Computed values

| Formula | System | Functional | ⁶⁹Ga nuclear quadrupole coupling eQV_zz/h [MHz] | η | net spin within the atom's Voronoi cell [electrons] | Integrated s spin density inside the atomic PAW sphere [electrons] | net p-electron spin within the atom's projector augmented-wave sphere [electrons] | Integrated d spin density inside the atomic PAW sphere [electrons] |
|---|---|---|---|---|---|---|---|---|
| alpha-GaN | beryllium interstitial next to a manganese-on-gallium substitution (Be(i)–Mn(Ga)), charge +1, spin 5/2, about Cs symmetry, nucleus: Ga with 4 N at 1.88 to 2.03 Å and 1 Be at 2.27 Å, 3.6 Å from the atom with the most spin, mean of 2 alike | hybrid DFT (HSE06) | 38.4 | 0.76 | 0.007 | 0.002 | 0.003 | 0.002 |